Simulation summary

When Ca10CuAg [I4/mmm] is calculated with r²SCAN+SOC, the cell volume per atom is 36.1 Å3/atom.
We ran GW (G0W0 from PBEsol) on Li2SrGeSe2S2 [Fmm2] and found that its computed direct band gap is 3.124 eV.
When Sr2RuN2 [I4/mmm] is calculated with HSE06, the computed VBM–CBM gap is 0.00 eV.
When NaCuSe [Cmcm] (at 2 GPa) is calculated with r²SCAN+D3(BJ)-ATM, the computed VBM–CBM gap is 1.69 eV.
When NiCu [P-6m2] (on the lattice of PdCu) is calculated with HSE06, the net spin moment is 0.33 μ_B/atom.
When Ca3GaO [Pm-3m] (+1.6% biaxial strain in the (001) plane) is calculated with LDA (remark: doubtful: the k-mesh, or the interpolation on it, may be too coarse), the total energy per atom referenced to zero strain is 2.917 meV per atom and the direction-averaged in-plane stress σip (positive for tension) is 1.442 GPa.
When AgInGeSe4 [I-4] (+0.5% uniaxial strain along [001]) is calculated with AM05, the total energy per atom referenced to zero strain is 0.053 meV per atom and the uniaxial tensile stress (negative in compression) is 0.142 GPa.
When PtN2 [Pa-3] is calculated with N12, the cell volume per atom is 9.2 Å3/atom.
We ran rigid-ion Morse (force field) on inverse spinel Mg2TiO4 [Imma] and found that its energy per atom referenced to the Fd-3m structure is 48.59 meV per atom.
When BaSr3Li4Sb4 [C2/m] is calculated with r2SCAN (remark: without LO-TO splitting), the top zone-centre optical mode is 376 cm^-1.
When AgGaSe2O8 [C2/m] (-2% biaxial strain in the (001) plane) is calculated with r2SCAN, the d_max from Se to its first coordination shell is 1.663 angstrom and the strain along the (001) plane normal is 1.621 %.
When Hf2Zr2Se4STe3 [Pm] is calculated with r²SCAN+D3(BJ), the ρ_calc is 6.402 g/cm3, the mean nearest-neighbour (NN) spacing is 2.692 angstrom, the unit-cell parameter a is 6.501 angstrom, the unit-cell parameter b is 3.820 angstrom, the unit-cell edge length c is 13.27 angstrom and the angle between the a and c axes of the conventional cell is 91.09 °.
We ran HSE06 on Mn3Sn2Al [Cmmm] (remark: not the ground state) and found that its electronic DOS in a window of about ±0.2 eV centered on the Fermi energy is 0.450 states/eV per atom, its spin polarisation in the vicinity of the Fermi level is -28.30 % and its largest single-site spin moment (m_max) is 4.483 μB.
We ran HSE06 on In2BP3 [I-4m2] (-1.5% uniaxial strain along [001]) and found that its computed VBM–CBM gap is 1.04 eV.
When TaW2Nb [Pm] is calculated with HSE06, the computed VBM–CBM gap is 0.00 eV.
We ran r2SCAN on Ti4GaC2As [P-6m2] and found that its formation energy is -0.95 eV/atom.
We ran PBEsol on Cs2K2Mg4Bi3Sb [I4mm] and found that its cell volume per atom is 35.3 Å3/atom.
When Cs4TlF5 [I4] is calculated with r2SCAN (remark: doubtful: two programs disagree under PBEsol), the electron effective mass m* is 1.60 m0.
We ran LDA on Sc2GeSe [R-3m] (+2.25% shear strain between [0001] and [1-100]) and found that its lowest zone-center optical phonon frequency (negative if imaginary) is 157.6 cm^-1.
When LiAgIn2Te4 [I-4] is calculated with MS2, the computed VBM–CBM gap is 1.11 eV.
We ran vdW-DF-cx on Ta2Cu3IrAl2 [P4mm] (on the lattice of Ta2Ru3IrAl2) and found that its electronic DOS in a window of about ±0.2 eV centered on the Fermi energy is 0.609 states/eV per atom.
We ran LDA on InAl2PAs2 [I-4m2] and found that its bulk elastic modulus is 75 GPa.
We ran GAM on In4N2PSb [P3m1] and found that its cell volume per atom is 23.6 Å3/atom.
We ran r²SCAN+SOC on ZrZnIn2 [P4/mmm] and found that its electronic DOS in a window of about ±0.2 eV centered on the Fermi energy is 0.242 states/eV per atom and its average vF is 8.775 10⁵ m/s.
When Hf2Ti2CN3 [Pmmm] is calculated with PET-OMAD-S (machine-learned potential), the cell volume per atom is 10.6 Å3/atom.
When Rb2HSeI [P2_1/m] is calculated with PET-OMAD-S+D3(BJ) (machine-learned potential) (remark: doubtful: it relaxed to a cell whose proportions differ from the given one's by over 8%), the lowest zone-center optical phonon frequency (negative if imaginary) is 21.14 cm^-1.
When MgZnCdHgSe4 [I-4] is calculated with r2SCAN, the lowest zone-center optical phonon frequency (negative if imaginary) is 39.58 cm^-1.
When TaW2Ge6 [C222] is calculated with PET-OMat-S (machine-learned potential), the Hill shear modulus is 90.43 GPa, the Hill Young's modulus EH is 228.1 GPa, the isotropic Poisson ratio (VRH) is 0.261, the polycrystalline P-wave velocity is 4.932 km s⁻¹, the transverse sound velocity vt of the polycrystalline aggregate is 2.803 km s⁻¹ and the Debye temperature from elastic constants is 369.9 K.
We ran AM05 on SrSiO3 [Pm-3m] (at 15 GPa) (remark: without LO-TO splitting) and found that its top zone-centre optical mode is 709 cm^-1.
We ran vdW-DF-C09 on Mg5S2Te3 [I-4m2] and found that its formation energy is -1.10 eV/atom.
When Si5C4Ge [Cm] is calculated with LDA, the electronic DOS in a window of about ±0.2 eV centered on the Fermi energy is 0.096 states/eV per atom.
When BaScTe3 [C2/m] is calculated with PBEsol, the Debye temperature from elastic constants is 156.9 K.